Computed values

Task: estimate the r2SCAN+D3(BJ)-ATM+SOC result for the (10-10) surface of Sc3Ir2In3 (P-62m) (12.8 Å film).
Answer: E_vac − EF 3.54 eV

Q: What does HSE give for Br substituting for Se (site 3 of 4) in MgPb2Se3 (P-3m1) (1 in 18)?
A: The theoretical largest energy gap near the Fermi level is 0.424 eV and the theoretical electronic gap between occupied and empty levels is 0.000 eV.

Task: estimate the LDA result for HfZr5VSb2 (hafnium zirconium vanadium antimonide) (#38) (remark: doubtful: it includes the strain energy of another functional's geometry).
Answer: formation energy per atom -0.45 eV atom⁻¹

Q: What does r²SCAN give for the (100) facet of BaSrRhO3 (barium strontium rhodium oxide) (#12) (6.5-Å-thick slab)?
A: The average distance from each atom to its closest neighbor is 2.238 Å, the slab thickness between the outermost nuclei is 4.164 Å and the shortest interatomic distance is 1.931 Å.

Q: What does vdW-DF give for the (10-10) facet of Rb2NaIrBr6 (rubidium sodium iridium bromide) (#164) (12.7-Å-thick slab)?
A: The ionization potential is 4.69 eV.

Q: What does r²SCAN give for Hf2ZrC2N (11-20) (#156) (9.8-Å-thick slab)?
A: The surface energy σ is 3.55 J/m^2.

Q: What does EAM (force field) give for intermetallic Ti4MoCo3 (#123)?
A: The C44 is 86.54 GPa, the Poisson's ratio from the Hill-averaged bulk and shear moduli is 0.343, the aggregate compressional wave velocity VP is 5.549 km/s, the shear sound speed (polycrystalline) is 2.716 km/s and the Debye temperature (elastic) is 369.1 K.

Q: What does r2SCAN+D3(BJ) give for an arsenic atom occupying a selenium lattice site (site 1 of 3) in W2SSe3 (#25) (sublattice concentration 1/12)?
A: The energy of substitution is 1.68 eV.

Task: estimate the rVV10 result for a sheet of MnAs2F12 (#2) (1-layer).
Answer: cleavage energy 0.23 J/m^2

Task: estimate the LDA result for the neutral hafnium self-interstitial in Hf3B2Bi (#194) (36 atoms/cell).
Answer: density of states within about 0.4 eV of the Fermi energy 0.472 states/eV per atom

Task: estimate the r²SCAN result for GeS2 (#122).
Answer: lattice constant a 5.656 Å and unit-cell edge length c 9.035 Å
As measured, it has a = 5.48, c = 9.14 Å (II).

Q: What does HSE12s give for NiCu3 (Pmmn)?
A: The theoretical Eg is 0.00 eV.
Experimentally, Cu0.75Ni0.25 (alloy, Fm-3m) has a band gap of 0 eV (metallic, no gap).

Q: What does r²SCAN give for a neutral magnesium-on-gallium antisite defect in intermetallic MgLaGa2Al (#119) (25 atoms/cell)?
A: The mean radial displacement of the defect's first coordination shell (positive outward) is 0.075 Å and the displacement d_max of the most displaced host atom is 0.083 Å.

Task: estimate the vdW-DF-C09 result for a cadmium atom occupying a strontium lattice site in Sr2CuO3 (strontium copper oxide) (#71) (sublattice concentration 1/10) (remark: doubtful: it includes the strain energy of another functional's geometry).
Answer: energy of substitution 4.41 eV

Task: estimate the r2SCAN+D3(BJ) result for In2Ga2BAs5 (11-20) (#160) (4.0-Å-thick slab) (remark: doubtful: it includes the strain energy of another functional's geometry).
Answer: surface energy σ 0.47 J/m^2

Q: What does GGA-PBEsol give for a bismuth atom occupying a copper lattice site in Mg4CuO5 (magnesium copper oxide) (#139) (sublattice concentration 1/5)?
A: The density of states within about 0.4 eV of the Fermi energy is 0.177 states/eV per atom, the total magnetic moment per cell is 0.000 μB and the largest local magnetic moment (spin contribution) is 0.000 μB.

Q: What does r²SCAN give for a neutral missing magnesium atom in intermetallic Mg2Au4AgAl (#166) (32-atom simulation cell, with respect to the elemental phases)?
A: The formation energy is 1.45 eV.

Task: estimate the mBEEF result for Zr substituting for Sr (4-fold site) in Sr3Mg2 (P4/mbm) (1 in 18).
Answer: density of states within about 0.4 eV of the Fermi energy 1.041 states/eV per atom

Q: What does rev-vdW-DF2 give for intermetallic Sc3Au2Cu (110) (#123) (11.7-Å-thick slab) (remark: doubtful: it includes the strain energy of another functional's geometry)?
A: The surface energy σ is 1.36 J/m^2.

Task: estimate the PBEsol+D3(BJ) result for a neutral Al vacancy (site 2 of 4) in Al7P6As (Imm2) (28-atom cell, from the pure elements) (remark: doubtful: it includes the strain energy of another functional's geometry).
Answer: formation energy 5.22 eV

Q: What does GGA-PBEsol give for intermetallic MoPt2Cu (110) (#123) (3.9-Å-thick slab)?
A: The surface energy σ is 2.53 J/m^2.

Q: What does r²SCAN give for Zr5Al3N (P63/mcm)?
A: The density of states within about 0.4 eV of the Fermi energy is 0.651 states/eV per atom.

Task: estimate the r2SCAN+SOC result for a titanium atom occupying a niobium lattice site (site 1 of 4) in intermetallic Nb6WIr (#38) (sublattice concentration 1/24).
Answer: density of states within about 0.4 eV of the Fermi energy 0.722 states/eV per atom

Q: What does r²SCAN give for Zn substituting for Al in delafossite CuAlO2 (R-3m) (1 in 7)?
A: The lattice constant a is 2.878 Å, the unit-cell edge length c is 16.89 Å, the average nearest-neighbor distance at the 6-coordinate dopant site is 2.059 Å and the ΔV_atom/V_atom is 2.032 %.